| crystal | space group | method | result |
|---|---|---|---|
| Zn2InPN4 | I-4 | HSE06 | computed band-gap energy 2.78 eV |
| BaSm2CoO5 | Immm | r2SCAN+U | density ρ 7.31 g/cc; E_hull (compound itself excluded from the hull) -30 meV/atom |
| Rh2As | Pnma | r²SCAN | shear modulus 44 GPa; E 123 GPa |
| BaMgO2 (01-15) | R-3m | r²SCAN | specific surface energy 0.17 J/m2 |